formula, space group, case, method, remark, result
C49 ZrSi2(001) / 4 atomic planes of hcp Ru(0001) / C49 ZrSi2(001) junction, -, "bottom/middle/top, surface cell ratio 4:17:4, ε_max = 2.5%, in-plane rotation of close-packed rows between adjacent crystals 10° (lower interface), 10° (upper interface)", r2SCAN, an idealized interface, area-normalized net Bader charge of the bottom ZrSi2 slab 4.1 e/nm²; ruthenium net Bader charge per unit area -8.1 e/nm²; areal net Bader charge of the upper ZrSi2 4.1 e/nm²
amorphous HfO2 with 6.7 OH per nm², -, "Hf atom (bonded to 4 I, and to 2 O of the surface) of intact adsorbed HfI4, coverage 0.84 per nm²", HSE06 ΔSCF on r2SCAN+rVV10 geometries, "not checked against measurements; one small patch, and a learned potential made the glass; less sure for a transition metal in a compound", ΔBE(Hf 4f7/2) vs. gas-phase HfI4 (reference Hf bonded to 4 I) -1.88 eV
clean Ge(001)-(2×1) surface, -, "reaction PH3(g) → PH2* + H* (dissociative adsorption; PH2 goes to the Si atom and H to the Ge atom) at the two atoms of one dimer (bare Ge and bare Si), surface cell area 2.56 nm²", transition-state theory on RPBE//r2SCAN+rVV10, r2SCAN+rVV10 missed its lab check on barriers, "log₁₀ of the rate of crossing the barrier from the gas, per free site, in s⁻¹, at p = 1 Torr and T = 300 °C 0.0; log₁₀ of the rate of crossing the barrier from the gas, per free site, in s⁻¹, at p = 1 Torr and T = 400 °C 0.3; log₁₀ of the rate of crossing the barrier from the gas, per free site, in s⁻¹, at p = 1 Torr and T = 500 °C 0.6; base-10 logarithm of the rate constant (s⁻¹) at 300 °C, with the adsorbed state as the initial state 6.2; base-10 logarithm of the rate constant (s⁻¹) at 400 °C, with the adsorbed state as the initial state 7.1; base-10 logarithm of the rate constant (s⁻¹) at 500 °C, with the adsorbed state as the initial state 7.8"
IGZO, "P2/m, no. 10", "P_O, Ga and Zn ordered in rows, charge 0, spin 1/2, on the O site with 2 Ga and 2 Zn at a mean 2.03 Å, about Cs symmetry, nucleus: Ga with 3 O at 1.84 to 1.90 Å and 1 P at 2.21 Å, 2.21 Å from the atom with the most spin, mean of 2 alike", PBEsol on HSE06 geometries, this charge is never the stable one, ⁶⁹Ga nuclear quadrupole coupling eQV_zz/h 19.5 MHz; atomic spin population (Voronoi partitioning) 0.002 electrons
aluminum, "Fm-3m, no. 225", "free-standing (111) nanofilm (thickness 2.3 nm), conduction along [10-1] at 300 K, 10 atomic planes thick", RPBE on rescaled r2SCAN geometries, not checked against measurements, width-normalized ballistic conductance 33.6 G₀/nm; ballistic Landauer conductance per cross-sectional area G/A 1.11 ×10¹⁵ S/m²; (G_bal/A)/(G_bal/A)_bulk 0.769; conductivity relative to bulk at the same constant relaxation time 0.645
cubic diamond (carbon), -, Li_i, r2SCAN with HSE06 band edges, the carriers may be the host's own; a lower state may be missing, zero-phonon line (ZPL) for hole capture at q = 0 4.59 eV; relaxation energy for hole capture in charge state 0 1.24 eV; average phonon energy for hole capture in charge state 0 78 meV; lower bound on the HR factor for hole capture at charge 0 15.9; classical activation barrier to radiationless hole capture at a centre of charge 0 2.27 eV; PL band width W(300 K) for hole capture by the 0 state 0.77 eV
"aqueous conversion of [CaF(OH)(H2O)6] (distorted square antiprismatic, singlet) to [CaF(OH)(H2O)4] (octahedral, singlet)", -, liquid water as the balancing species, LC-ωPBE-D3(BJ)/SMD//B3LYP-D4 with no outer waters, not checked against measurements, ΔG° at 25 °C -19.2 kJ mol⁻¹
rhombohedral InGaZnO4 (R3m) with Ti substituting for 11.1% of the In (1.4×10²¹ dopants per cm³), -, "crystal with separate Ga and Zn layers, neutral dopants in a periodic supercell, undoped r2SCAN lattice parameters, without SOC", LAK on r2SCAN geometries, not checked against measurements; its carriers are neither clearly free nor bound, mean energy of the minority-spin Ti d level in the conduction band (above the valence band edge) 4.43 eV; bottom of the minority-spin Ti d level in the conduction band (above the valence band edge) 4.05 eV; top of the minority-spin Ti d level in the conduction band (above the valence band edge) 5.55 eV; minority-spin Ti d-level occupancy in the CB 0.0 %; share on Ti of the minority-spin Ti d level in the conduction band 70 %
4H-silicon carbide, -, "Pt_i, spin magnetic moments of 1 and 0 μB in charge states -1 and -2, respectively", HISS, such values missed their lab check, "ΔE_rel at q = -1, initial geometry q = -2 0.62 eV; Huang–Rhys factor S for relaxation in charge state -1 from the geometry of charge state -2 12; effective vibrational energy ħΩ of the charge -1 state along the -1/-2 configuration coordinate 46 meV; ΔE_rel at q = -2, initial geometry q = -1 0.56 eV; Huang–Rhys factor S for relaxation in charge state -2 from the geometry of charge state -1 10; effective vibrational energy ħΩ of the charge -2 state along the -1/-2 configuration coordinate 48 meV"
gaseous Mo(iPr)F5⁻, -, "doublet, anion of: pentafluoro(isopropyl)molybdenum", ωB97X-D3(BJ), -, zero-point energy 2.825 eV
amorphous In-Zn-O with In:Zn = 1:1, -, "In atom (bonded to 6 O; 2.88 Å from the defect) at interstitial H (charge +1; as a hydroxyl; nearest metals Zn at 2.3 Å, Zn at 2.5 Å, In at 2.6 Å, Zn at 2.9 Å and In at 2.9 Å)", LAK on r2SCAN geometries, "such values missed their lab check, which had only other elements; a learned potential made the glass", ¹¹⁵In NMR quadrupolar coupling parameter C_Q -198 MHz
dissociative electron capture by gaseous Sn(GeH3)Cl3 to give Sn(GeH3)Cl2⁻ and atomic chlorine, -, -, PBE0-D3(BJ)//ωB97X-D3(BJ), not checked against measurements, 0 K thermochemical threshold energy 0.42 eV
isolated system of one neutral chromium atom and one neutral lutetium atom, -, "zero of energy at infinitely separated atoms, lowest electronic state obtained", scalar-relativistic MP2, "not checked against measurements; less sure, as one determinant describes the pair poorly", two-body interaction energy at 2 Å separation 0.623 eV
gaseous Te(SMe)2, -, name: bis(methanethiolato)tellurium, ωB97M-V//ωB97X-D3(BJ), not checked against measurements, vertical ionization energy 8.26 eV; adiabatic ionisation energy 7.91 eV; adiabatic electron affinity 1.02 eV; vertical electron detachment energy of the anion 2.30 eV
free-standing (001) slab of monoclinic (P21/c) ZrO2 with 2 cation layers, -, H2O coverage of 2 per 27 Å² on each side, r2SCAN+rVV10, not checked against measurements, "effective coordination number (ECN) in cation layer 1 from the surface, top and bottom averaged 6.6"
"thermal ALD of Rh on Rh(111) from [RhCl(CO)2]2, then HCHO", -, "doses: 10 Pa for 2 s then 100 Pa for 10 s, with 5 s purges", a mean-field microkinetic model on r2SCAN+rVV10//rev-vdW-DF2 (worse than guessing on published processes), "this model missed its lab check; the model has no sink for the precursor's carbon, so any that stays limits growth; the slab's lower magnetic state isn't used", onset temperature of the ALD window in a scan from 50 to 400 °C 150 °C
α-cristobalite SiO2 (101) with a trimethylsiloxy grafting density of 2.4 nm⁻² and a surface OH density of 2.4 nm⁻², -, "O atom (in a molecule with no bond to the surface; bonded to C; accepting an H bond from O) of intact adsorbed HCOOH, adsorbate coverage of 0.61 per nm²", HSE06 ΔSCF on r2SCAN+rVV10 geometries, "its lab check passed, but had no case like this; one of several forms of this termination; at best metastable, as a reacted form is lower", O 1s XPS peak position on a binding-energy scale zeroed at the adsorbate-free surface's vacuum level and calibrated with one measured line 537.47 eV; O 1s chemical shift referenced to the substrate's own O 1s line 0.25 eV
zinc-blende GaAs, F-43m, "interstitial N, charge 0, spin 1/2, about C2v symmetry, nucleus: Ga with 1 N at 1.92 Å and 3 As at 2.42 to 2.56 Å, 3.01 Å from the atom with the most spin, mean of 2 alike", PBEsol on HSE06 geometries, the isotropic part lacks core polarization, gallium-69 contact hyperfine constant 158 MHz; dipolar hyperfine coupling T(⁶⁹Ga) (A∥ = A_iso + 2T) 5.05 MHz
amorphous In-Ga-O with In:Ga = 1:1, -, "O atom (bonded to 2 In and 1 Ga; 2.54 Å from the defect) at interstitial H (charge +1; as a hydroxyl; nearest metals In at 2.6 Å, In at 2.7 Å, Ga at 2.8 Å, In at 2.8 Å and Ga at 2.9 Å)", HSE06 on r2SCAN geometries, such values missed their lab check; a learned potential made the glass, ¹⁷O quadrupole coupling C_Q (eQV_zz/h) 4.10 MHz
the second transition state in the aqueous cleavage of the Ge-N bond of Ge(OH)3-NHGeH3 (a cluster model of germanium oxynitride) by OH⁻, -, "3 further explicit waters, etchant at 1 mol/L, associative path; at this point: H transfer", B3LYP-D4/C-PCM, -, Ge–N distance to the leaving group 1.927 Å; imaginary frequency (absolute value) 376 cm⁻¹
"Cl2/hydroxylated bixbyite Y2O3(111), bridging OH density 3.1 nm⁻²", -, "coverage 0.52 × 10¹⁴ cm⁻², molecular state", HSE06-D3//r2SCAN+rVV10, "not checked against measurements; partly dissociated, with a bond stretched by over 18%", adsorption energy (negative if bound) -1.22 eV
Cl at the position of one O atom in amorphous Al2O3 between Mo(110) electrodes, -, "distance to the outermost electrode plane 9.0 Å, interface 2, in am-Al2O3, coordination 3 Al, sheet density 8.9×10¹³ cm⁻²", r2SCAN, one site in one model; the defect moves or rebonds away from this site, "charge state at the electrode Fermi level 1 e; ΔN_Bader of the electrode due to the defect (positive for electrons gained) 0.30; chlorine Bader charge -0.84 e; d(Cl–Al), shortest bond of the Cl atom 2.24 Å"
Σ3 (11-1)/(-1-15) [1-10] asymmetric tilt GB in bcc Mo, -, -, PBEsol, the same calculation in r2SCAN missed its lab check, grain boundary energy 1.026 J m⁻²
the Σ25 (710)[001] symmetric tilt grain boundary in bcc Fe, -, -, RPBE, not checked against measurements, work of separation per unit area 3.36 J m⁻²